Calculated properties

* cubic hafnium dodecaboride (space group Fm-3m, no. 225): DFT-PBEsol ΔEf -0.20 eV atom⁻¹
* orthorhombic zinc diarsenide (space group Pna2_1, no. 33): LAK (remark: doubtful: it includes the strain energy of another functional's geometry) ΔEf -0.25 eV atom⁻¹ [observed: ZnAs2 (P21/c): formation enthalpy = -7.6 kcal/mol (298 K)]
* SrAu2B2 (space group Fddd): PET-OMat-S (machine-learned potential) (remark: doubtful: it relaxed to a cell whose proportions differ from the given one's by over 8%) ΔEf 0.07 eV atom⁻¹
* Ti4CoAg3 (space group P4/mmm): PET-OMat-S (machine-learned potential) ΔEf -0.04 eV atom⁻¹
* orthorhombic W2VTaS8 (space group Imm2, no. 44): DFT (r2SCAN) (remark: doubtful: it includes the strain energy of another functional's geometry) ΔEf -1.00 eV atom⁻¹
* orthorhombic Ti2OF5 (space group Imm2, no. 44): DFT-PBEsol ΔEf -3.33 eV atom⁻¹
* trigonal Sc2MnIr3 (space group P-3m1, no. 164): SCAN (remark: doubtful: it includes the strain energy of another functional's geometry) ΔEf -0.88 eV atom⁻¹
* cubic Cu4Cd3SnBi4 (space group P-43m, no. 215): PET-OMAD-S (machine-learned potential) ΔEf 0.07 eV atom⁻¹
* In6N4PAs (space group P3m1): DFT (LDA) (remark: doubtful: it includes the strain energy of another functional's geometry) ΔEf -0.04 eV atom⁻¹
* cubic Pb3HgS4 (space group P-43m, no. 215): DFT-PBEsol ΔEf -0.25 eV atom⁻¹
* UPt4Ag (space group F-43m): DFT (r2SCAN) (remark: doubtful: the cells may be in different spin or electronic states, so their differences needn't come from the stated change) ΔEf -0.56 eV atom⁻¹
* Cs2Na2HfTe4 (space group C222): hybrid DFT (HSE06) ΔEf -1.13 eV atom⁻¹